Simulation summary

- A15 Nb3Pb: r²SCAN maximum atomic magnetic moment μ_max 0.06 μ_B, spontaneous magnetization 0.05 T, magnitude of the spin polarisation P at the Fermi energy 16 %
- La7InAl7TiO24 in P1: r²SCANh formation energy -3.44 eV per atom
- intermetallic NbIr(1 0 0) surface in Pmma, No. 51: r²SCAN (remark: on (100), with the saddle 0.75 eV below the gas) activation barrier Ea for dissociative adsorption of H2O(g) calculated with the r2SCAN functional 0.00 eV
- CrP2Se6 in R3, No. 146: r²SCAN+rVV10 volume per atom 24.3 Å^3/atom
- MgHgZn2Se4 in I-42m, interstitial Na: r²SCAN+rVV10 lattice volume expansion due to a single sodium interstitial 21.0 Å3, total magnetic moment of the cell with one extra Na atom relative to the pristine cell 0.00 μ_B
- Nb5S8 (niobium sulfide) in P63/mmc, No. 194, (10-11) slab: r²SCAN surface energy σ 1.09 J/m^2
- monoclinic Sr2ScSbO6: r²SCAN shear modulus 88 GPa, Young's modulus 224 GPa
- MgZn2N2 (magnesium zinc nitride) in P-3m1, No. 164: r²SCAN magnetic moment per atom 0.00 μ_B/atom